crystal & space group & system & functional & remark & electron effective mass [m_0] \\
\hline
HfZrMo4O16 & C2 & - & GGA-PBEsol & - & 1.60 \\
Se2PtS6 & C2/m, no. 12 & - & AK13 & - & 0.96 \\
Al3GaBP5 & Cm, no. 8 & - & TASK & - & 0.35 \\
cesium potassium mercury antimonide (Cs2K2HgSb2) & R-3m, no. 166 & - & r2SCAN meta-GGA & - & 0.30 \\
In4AlP4As & I-4m2, no. 119 & - & HSE06 hybrid DFT & - & 0.11 \\
Fr2AsOF5 & I4mm, no. 107 & - & GGA-PBEsol & - & 0.70 \\
lanthanum scandium aluminum oxide (LaSc3Al4O12) & Im-3m, no. 229 & - & r2SCAN meta-GGA & - & 0.71 \\
YTeBr & Pmmn, no. 59 & - & r2SCAN+D3(BJ) & - & 1.08 \\
LaFCl2 & Cmcm, no. 63 & - & r2SCAN meta-GGA & doubtful & 9.21 \\
cesium thallium copper chloride (CsTlCu2Cl4) & I222, no. 23 & - & GGA-PBEsol & doubtful & 1.17 \\
cesium strontium manganese bromide (Cs2SrMnBr6) & P-3m1, no. 164 & - & r2SCAN meta-GGA & - & 1.88 \\
cadmium cobalt fluoride (CdCo2F6) & P-31m, no. 162 & - & r2SCAN+rVV10 & - & 0.49 \\
Pt2S3Se & C2/m & - & r2SCAN+D3(BJ) & doubtful & 0.59 \\
WMoS3Se & Pmn21 & sheet, 2 layers & r2SCAN+D3(BJ) & - & 0.40 \\
WSSe & Pnma, no. 62 & two-dimensional structure, 1 monolayer & HISS & - & 0.27 \\
HfZrS2Se2 & Cm & sheet, 3 layers & r2SCAN+D3(BJ) & doubtful & 0.50 \\